Formula; System; Functional; Remark; E⁰ vs. standard hydrogen electrode [V]
aqueous half-reaction [VOF2(HF)2(H2O)]⁺ + e⁻ ⇌ [VF4(H2O)2]; -; r2SCAN-D4/SMD//B3LYP-D4 with no outer waters and a literature proton hydration energy; "the same calculation in ωB97M-V/SMD missed its lab check; the method's mean absolute error on like measurements is 0.26 V"; 2.37
aqueous half-reaction [MoO(OH)3(H2O)] + H2O + H⁺ + e⁻ ⇌ [Mo(OH)4(H2O)2]; -; PBE0-D3(BJ)/SMD//B3LYP-D4 with 12 explicit outer waters; the method's mean absolute error on like measurements is 0.19 V; -0.37
aqueous half-reaction [MoOF3(H2O)2] + e⁻ ⇌ [MoF3(OH)2(H2O)]⁻; -; ωB97M-V/SMD//B3LYP-D4 with no outer waters and a literature proton hydration energy; "this method missed its lab check; the method's mean absolute error on like measurements is 0.49 V"; -0.28
aqueous-phase redox equilibrium [PtCl2(OH)3(H2O)]⁻ + 2 e⁻ + 2 H⁺ ⇌ [PtCl2(OH)(H2O)]⁻ + 2 H2O; -; r2SCAN-D4/SMD//B3LYP-D4 with 12 explicit outer waters; the method's mean absolute error on like measurements is 0.30 V; 0.77
aqueous half-reaction [MoO2Cl2(OH)(H2O)]⁻ + H⁺ + e⁻ ⇌ [MoOCl2(OH)2(H2O)]⁻; -; ωB97M-V/SMD//B3LYP-D4 with 12 explicit outer waters; the method's mean absolute error on like measurements is 0.19 V; 0.54
the aqueous half-reaction [Mn(OH)4(H2O)2]⁻ + e⁻ ⇌ [Mn(OH)4]²⁻ + 2 H2O; -; PBE0-D3(BJ)/SMD//B3LYP-D4 with no outer waters and a literature proton hydration energy; "the same calculation in ωB97M-V/SMD missed its lab check; the method's mean absolute error on like measurements is 0.38 V; a structure keeps a stray imaginary mode"; -0.62
single-electron reduction of the [Mn(HO2)2(H2O)4]⁺ cation to its neutral form in water; ligand, in any protonation state: peroxide; ωB97M-V/SMD//B3LYP-D4 with 12 explicit outer waters; the method's mean absolute error on like measurements is 0.19 V; 0.52
the aqueous half-reaction [TiO(H2O)5]²⁺ + H⁺ + e⁻ ⇌ [Ti(OH)(H2O)5]²⁺; -; LC-ωPBE-D3(BJ)/SMD//B3LYP-D4 with no outer waters; "the same calculation in ωB97M-V/SMD missed its lab check; the method's mean absolute error on like measurements is 0.44 V"; 0.41
aqueous half-reaction [Sb(OH)4(H2O)2]⁺ + 2 H⁺ + 2 e⁻ ⇌ [Sb(OH)2(H2O)2]⁺ + 2 H2O; -; LC-ωPBE-D3(BJ)/SMD//B3LYP-D4 with no outer waters; "the same calculation in ωB97M-V/SMD missed its lab check; the method's mean absolute error on like measurements is 0.44 V"; 0.78
aqueous half-reaction [Ru(HO2)2(H2O)4]²⁺ + e⁻ ⇌ [Ru(HO2)2(H2O)4]⁺; ligand, in any protonation state: peroxide; PBE0-D3(BJ)/SMD//B3LYP-D4 with 12 explicit outer waters; the method's mean absolute error on like measurements is 0.19 V; 1.17
the aqueous half-reaction [MoOF4(OH)]⁻ + H⁺ + e⁻ ⇌ [MoOF4(H2O)]⁻; -; PBE0-D3(BJ)/SMD//B3LYP-D4 with no outer waters; "the same calculation in ωB97M-V/SMD missed its lab check; the method's mean absolute error on like measurements is 0.38 V"; 0.80
aqueous half-reaction [SnF2(H2O)4]²⁺ + 2 e⁻ ⇌ [SnF2(H2O)] + 3 H2O; -; r2SCAN-D4/SMD//B3LYP-D4 with no outer waters and a literature proton hydration energy; "the same calculation in ωB97M-V/SMD missed its lab check; the method's mean absolute error on like measurements is 0.26 V"; 0.71
aqueous half-reaction [Fe(CN)5(H2O)]²⁻ + e⁻ ⇌ [Fe(CN)5(H2O)]³⁻; ligand, in any protonation state: cyanide; PBE0-D3(BJ)/SMD//B3LYP-D4 with no outer waters and a literature proton hydration energy; "the same calculation in ωB97M-V/SMD missed its lab check; the method's mean absolute error on like measurements is 0.38 V; a species may have a lower form"; -0.09
the aqueous half-reaction [MoOF3(OH)2]²⁻ + H⁺ + e⁻ ⇌ [MoF3(OH)3]²⁻; -; PBE0-D3(BJ)/SMD//B3LYP-D4 with 12 explicit outer waters; "the method's mean absolute error on like measurements is 0.19 V; a species may have a lower form"; -0.21
aqueous half-reaction [Ir(OH)6]²⁻ + e⁻ ⇌ [Ir(OH)6]³⁻; -; PBE0-D3(BJ)/SMD//B3LYP-D4 with no outer waters and a literature proton hydration energy; "the same calculation in ωB97M-V/SMD missed its lab check; the method's mean absolute error on like measurements is 0.38 V"; -1.15
aqueous half-reaction [MoO3Cl]⁻ + H2O + e⁻ ⇌ [MoO2Cl(OH)2]²⁻; -; LC-ωPBE-D3(BJ)/SMD//B3LYP-D4 with no outer waters and a literature proton hydration energy; "the same calculation in ωB97M-V/SMD missed its lab check; the method's mean absolute error on like measurements is 0.44 V"; -0.84